gas-phase ion-pair formation e⁻ + WCl5(OEt) → WCl5⁻ + OEt⁺ (rearranged) + e⁻ by ωB97M-V//ωB97X-D3(BJ) (remark: not checked against measurements; far from the other functionals) -> 0 K thermochemical threshold energy 5.29 eV
gas-phase ion-pair formation e⁻ + PbMe2 → PbMe⁺ + CH3⁻ + e⁻ by CCSD(T)//ωB97X-D3(BJ) (remark: not checked against measurements) -> 0 K thermochemical threshold energy 8.59 eV
the gas-phase dissociative ionization e⁻ + Sn(GeH3)Cl3 → SnCl3 + GeH3⁺ + 2 e⁻ by r²SCAN-D4//ωB97X-D3(BJ) (remark: not checked against measurements) -> 0 K thermochemical threshold energy 10.63 eV
Cl⁻ + BCl$_2$·THF channel in gas-phase DEA to the adduct BCl$_3$·THF, thf: tetrahydrofuran by PBE0-D3(BJ)//ωB97X-D3(BJ) (remark: not checked against measurements) -> 0 K thermochemical threshold energy 1.37 eV
the gas-phase dissociative electron attachment e⁻ + HfCl2I → HfClI + Cl⁻ by PBE0-D3(BJ)//ωB97X-D3(BJ) (remark: not checked against measurements) -> 0 K thermochemical threshold energy 1.72 eV
gas-phase ion-pair dissociation e⁻ + HfF$_2$(NH$_3$) → HfF(NH$_3$)⁺ + F⁻ + e⁻ by B2GP-PLYP-D3(BJ)//ωB97X-D3(BJ) (remark: not checked against measurements; the spin-orbit correction may lower a closed shell slightly too much) -> 0 K thermochemical threshold energy 9.29 eV
gas-phase electron-impact dissociative ionization e + OsOF$_3$ → OsOF$_2$⁺ + F + 2e by PBE0-D3(BJ)//ωB97X-D3(BJ) (remark: not checked against measurements) -> 0 K thermochemical threshold energy 13.38 eV
dissociative electron attachment to gas-phase Rh(O$_2$CH)$_2$ forming O$_2$CH⁻ and Rh(O$_2$CH) by r²SCAN-D4//ωB97X-D3(BJ) (remark: not checked against measurements) -> 0 K thermochemical threshold energy 0.75 eV
gas-phase ion-pair formation e⁻ + ZnEt(NCO) → ZnEt⁺ + NCO⁻ + e⁻ by CCSD(T)//ωB97X-D3(BJ) (remark: not checked against measurements) -> 0 K thermochemical threshold energy 8.10 eV
gas-phase dissociative ionization e⁻ + styrene → C8H7⁺ (SMILES [CH]=Cc1ccccc1) (rearranged) + H + 2 e⁻ by CCSD(T)//ωB97X-D3(BJ) -> 0 K thermochemical threshold energy 11.16 eV
electron-capture-induced dissociation of vapor-phase Rh(N$_2$) into N$_2$ and Rh⁻ by PBE0-D3(BJ)//ωB97X-D3(BJ) (remark: not checked against measurements; an atom's spin-orbit lowering may be too small) -> 0 K thermochemical threshold energy -0.04 eV
the gas-phase dissociative ionization e⁻ + CoH(chd) → CoH⁺ + chd + 2 e⁻, chd: 1,3-cyclohexadiene by r²SCAN-D4//ωB97X-D3(BJ) (remark: not checked against measurements) -> 0 K thermochemical threshold energy 10.26 eV
the gas-phase dissociative electron attachment e⁻ + PH2(iPr) → PH2 + iPr⁻ by r²SCAN-D4//ωB97X-D3(BJ) (remark: not checked against measurements) -> 0 K thermochemical threshold energy 2.92 eV
the gas-phase dissociative electron attachment e⁻ + LaCl2(SH) → LaCl(SH) + Cl⁻ by r²SCAN-D4//ωB97X-D3(BJ) (remark: not checked against measurements) -> 0 K thermochemical threshold energy 1.73 eV
gas-phase ion-pair dissociation e⁻ + SiH$_2$F → SiH$_2$⁺ + F⁻ + e⁻ by B2GP-PLYP-D3(BJ)//ωB97X-D3(BJ) (remark: not checked against measurements) -> 0 K thermochemical threshold energy 10.98 eV
gas-phase dissociative ionization e⁻ + GeEt → Ge + C2H5⁺ + 2 e⁻ by r²SCAN-D4//ωB97X-D3(BJ) (remark: not checked against measurements; an atom's spin-orbit lowering may be too small) -> 0 K thermochemical threshold energy 10.59 eV
the gas-phase dissociative ionization e⁻ + CH3CF3 → CF3 + CH3⁺ + 2 e⁻, parent molecule: 1,1,1-trifluoroethane by B2GP-PLYP-D3(BJ)//ωB97X-D3(BJ) (remark: this method's mean absolute error is over its lab check's limit) -> 0 K thermochemical threshold energy 14.03 eV
gas-phase dissociative ionization e⁻ + Hdmamp → (CH3)2NCH2C(CH3)2⁺ (rearranged) + OH + 2 e⁻, parent molecule: 1-dimethylamino-2-methyl-2-propanol by B2GP-PLYP-D3(BJ)//ωB97X-D3(BJ) (remark: this method's mean absolute error is over its lab check's limit) -> 0 K thermochemical threshold energy 9.37 eV
the gas-phase dissociative electron attachment e⁻ + WCl5(OEt) → WCl4(OEt)⁻ + Cl by PBE0-D3(BJ)//ωB97X-D3(BJ) (remark: not checked against measurements) -> 0 K thermochemical threshold energy -0.35 eV
the gas-phase dissociative electron attachment e⁻ + GaCl2(NC4H8) → GaCl(NC4H8)⁻ + Cl, ligand: pyrrolidino by B2GP-PLYP-D3(BJ)//ωB97X-D3(BJ) (remark: not checked against measurements) -> 0 K thermochemical threshold energy 2.01 eV
gas-phase ion-pair formation e⁻ + SiMeCl → SiCl⁺ + CH3⁻ + e⁻ by CCSD(T)//ωB97X-D3(BJ) (remark: not checked against measurements) -> 0 K thermochemical threshold energy 10.35 eV
Si(NH$_2$)⁻ + Cl dissociation channel of electron attachment to an isolated SiCl(NH$_2$) molecule by CCSD(T)//ωB97X-D3(BJ) (remark: not checked against measurements; a ground state's spin is unsure) -> 0 K thermochemical threshold energy 4.44 eV
gas-phase dissociative electron attachment e⁻ + MoO2(Me-amd)2 → MoO2(Me-amd)⁻ + Me-amd, Me-amd: N,N'-dimethylacetamidinato by r²SCAN-D4//ωB97X-D3(BJ) (remark: not checked against measurements) -> 0 K thermochemical threshold energy 1.86 eV
PF$_3$⁺ + Fe + 2e⁻ fragmentation channel of gas-phase Fe(PF$_3$) under electron ionization by r²SCAN-D4//ωB97X-D3(BJ) (remark: not checked against measurements; a ground state's spin is unsure) -> 0 K thermochemical threshold energy 11.81 eV